compound & system & method & remark & result \\
\hline
dangling bond on a Ga atom back-bonded to two As and one O, near the interface between Al$_{2}$O$_{3}$ and In$_{0.5}$Ga$_{0.5}$As(001) terminated by cations & 0.5 Å into the In0.5Ga0.5As from interface 1, the upper cation-terminated (001) face of In0.5Ga0.5As against Al2O3, total charge 0, reaction: among the atoms of Ga• + HCl, a step that breaks As-In, In-O, O-Al and Cl-H and forms In-O, In-Cl, Ga-H and Al-O & LC-ωPBE & one path at one site in one model; the reactants have a lower arrangement; not checked against measurements & energy of the initial state relative to the neutral dangling bond alone and HCl in the gas 0.15 eV \\
Ga dangling bond back-bonded to three N atoms near the interface of SiO$_{2}$ on the polar faces of GaN & 0.7 Å into the GaN from interface 1, the Ga face, (0001), of GaN against SiO2, total charge 0, reaction: Ga• + HCl → Ga-Cl + H & LC-ωPBE & one path at one site in one model; the released atom ends up bonded, not free; an end point may not be fully relaxed; the path dips below its start; not checked against measurements & energy of the initial state relative to the neutral dangling bond alone and HCl in the gas 0.72 eV \\
Ge dangling bond backed by two Ge atoms and one Si atom near the interface of SiO$_{2}$ on Si$_{0.25}$Ge$_{0.75}$(001) at its own lattice constant & 0.5 Å into the Si0.25Ge0.75 from interface 2, total charge 0, reaction: Ge• + HCl → Ge-Cl + H & r²SCAN+rVV10 & one path at one site in one model; the released atom ends up bonded, not free; the reactants have a lower arrangement; not checked against measurements & energy of the initial state relative to the neutral dangling bond alone and HCl in the gas 0.30 eV \\
Si dangling bond with mixed back-bonding (two O, one Si) near SiO$_{2}$-covered Si(111) & 1.4 Å into the amorphous SiO2 from interface 1, total charge 0, reaction: Si• + HCl → Si-Cl + H & r²SCAN+rVV10 & one path at one site in one model; the released atom ends up bonded, not free; the start was held apart, and is no minimum; the path dips below its start; not checked against measurements & energy of the initial state relative to the neutral dangling bond alone and HCl in the gas 0.02 eV \\
threefold-coordinated Si atom with one dangling bond and three Si neighbours, near the interface between HfSiO$_{4}$ and Si(001) & 0.5 Å into the Si from interface 2, the lower (001) face of Si against HfSiO4, total charge 0, reaction: Si• + HCl → Si-Cl + H & r²SCAN+rVV10 & one path at one site in one model; the released atom ends up bonded, not free; not checked against measurements & energy of the initial state relative to the neutral dangling bond alone and HCl in the gas -0.09 eV; energy of the final state relative to the neutral dangling bond alone and HCl in the gas -1.39 eV \\